RhAg3Zn4 in P4/mmm, (110) slab, 10.8 Å thick film | r²SCAN | calculated E_gap 0.00 eV
AuCuSn2 in R-3, Li replacing Cu (next to 1 Au, 1 Cu and 6 Sn), on 1 of 6 sublattice sites | r²SCAN | density of states within about 0.4 eV of the Fermi energy 0.330 states/eV per atom